Computed values

Task: estimate the r2SCAN meta-GGA result for neutral Va_Ge in Fe6BGe2 [P-62m] (27-atom supercell, referenced to the pure elements) (remark: doubtful: it includes the strain energy of another functional's geometry).
Answer: formation energy 1.35 eV

Q: What does vdW-DF-C09 give for Ti4IrAu [P4/mmm]?
A: The density of states within about 0.4 eV of the Fermi level is 0.611 states/eV per atom.

Task: estimate the optB88-vdW result for Pd2Ni [I4/mmm].
Answer: density of states within about 0.2 eV of the Fermi level 1.465 states/eV per atom, mean Fermi velocity 2.835 10⁵ m/s, spin polarisation near the Fermi level -74.86 % and largest spin moment on one atom 0.893 μB

Q: What does r²SCAN+D3(BJ) give for ZnAu2Mg4 [R-3m]?
A: The density of states within about 0.4 eV of the Fermi level is 0.292 states/eV per atom.

Q: What does rVV10 give for Cl_S (site 4 of 5) in ordered Ge2Sb2S2.5Te2.5 [P1] (1 of 10 replaced)?
A: The lattice constant a is 4.203 Å, the lattice constant b is 7.060 Å, the lattice constant c is 17.66 Å, the mean distance from the doped site to its 3 nearest neighbours is 2.859 Å and the change in volume per atom is 1.598 %.

Task: estimate the DFT-LDA result for an atomically thin sheet of ordered GaTe0.5S0.5 [C2/m] (2 ML).
Answer: hole mass (harmonic mean over directions) 2.231 m_e

Task: estimate the DFT (PBEsol) result for a (11-20)-oriented surface of Cu4NiCo [R-3m] (3.8-Å-thick slab).
Answer: density of states within about 0.2 eV of the Fermi level 1.277 states/eV per atom, spin polarisation near the Fermi level -43.60 % and largest spin moment on one atom 1.728 μB

Q: What does HSE06 hybrid DFT give for a (100)-oriented surface of ZnAu2Ca2 [P4/mbm] (3.7-Å-thick slab) (remark: doubtful: it includes the strain energy of another functional's geometry)?
A: The surface energy is 0.75 J/m².

Q: What does PET-OMat-S (machine-learned potential) give for the (001) surface of rock-salt KBr [Fm-3m] (9.8 Å film)?
A: The surface energy is 0.10 J/m².

Q: What does HISS give for Cl_O (site 1 of 2) in lanthanum cobaltite (LaCoO3) [Pnma] (dopant: Cl, 4.17%)?
A: The net spin moment of the cell is 5 μB and the largest spin moment on one atom is 2.280 μB.

Task: estimate the PET-MAD-S 1.6 (machine-learned potential) result for neutral Ca_Ba in Ca3Sr2Ba2 [R-3m] (28-atom supercell, referenced to the pure elements).
Answer: formation energy 0.04 eV

Task: estimate the HSE06 hybrid DFT result for Ga2Mo3VC2 [P3m1].
Answer: calculated band gap 0.00 eV

Task: estimate the r2SCAN meta-GGA result for Ca3Ag3AsP2 [P-6].
Answer: highest zone-centre vibration of the computed cell 254.2 cm⁻¹ and energy of mixing from CaAgAs and CaAgP in the P-62m structure 3.397 meV/atom

Q: What does DFT (PBEsol) give for the (11-20) surface of TbB2 [P6/mmm] (8.0 Å film)?
A: The mean distance to the nearest neighbour is 2.021 Å, the distance between the film's outermost nuclei is 6.748 Å and the shortest distance between two atoms is 1.627 Å.

Q: What does PBEsol+DMFT give for ZnPdLa2As2O2 [P-4m2]?
A: The largest lasting moment of a d shell in the paramagnet is 0.056 μB and the largest instantaneous moment of a d shell is 0.766 μB.

Task: estimate the rev-vdW-DF2 result for an atomically thin sheet of Nb2HfSe6 [C2/m] (2 ML).
Answer: density of states within about 0.2 eV of the Fermi level 0.590 states/eV per atom